Simulation summary

We ran HSE on Tc on Hf's site in monoclinic HfO2 (P21/c) (charge -1, spin 1, about C1 symmetry, nucleus: O with 3 Hf at 2.12 to 2.23 Å and 1 Tc at 2.23 Å, 2.23 Å from the atom with the most spin) and found that its p-orbital spin population in the atom's PAW sphere is 0.011 electrons.

When a nearest-neighbor Zn_Al–V_Al pair in alpha-alumina (No. 167) (charge -2, spin 1, about C1 symmetry, nucleus: O with 4 Al at 1.85 to 2.08 Å, 2.29 Å from the atom with the most spin) is calculated with HSE, the p-orbital spin population in the atom's PAW sphere is 0.115 electrons.